Q: What does r2SCAN on HSE06 geometries give for a substitutional Rh impurity at the Ga site (Rh_{Ga}) in alpha-GaN (q = +1, S = 1/2, approximately C1 symmetry)?
A: The sum of Ga atomic spin populations is 0.04 electrons, the sum of N atomic spin populations is 0.40 electrons and the sum of Rh atomic spin populations is 0.55 electrons.

Task: estimate the DD-PBE0 on HSE06 geometries result for a substitutional W impurity at the Ga site (W_{Ga}) in 3C-GaP (defect charge +1, spin quantum number 1, point symmetry close to -43m (Td)).
Answer: sum of Ga atomic spin populations 0.34 electrons, sum of P atomic spin populations 0.27 electrons and sum of W atomic spin populations 1.39 electrons

Q: What does PBEsol on HSE06 geometries give for Si on Ga's site next to Zn on Ga's site in beta-Ga2O3 (C2/m) (charge +1, spin 1/2, on the Ga site with 4 O at a mean 1.84 Å and the Ga site with 4 O at a mean 1.84 Å, about C1 symmetry)?
A: The sum of Ga atomic spin populations is -0.01 electrons, the sum of O atomic spin populations is 1.00 electrons, the sum of Si atomic spin populations is 0.00 electrons and the sum of Zn atomic spin populations is 0.01 electrons.